Simulation summary

compound, symmetry, system, theory, remark, top optical phonon [cm-1]
NbO₆SnTa, Cm, +1% biaxial strain in the (001) plane, HSE06 hybrid DFT, without LO-TO splitting, 886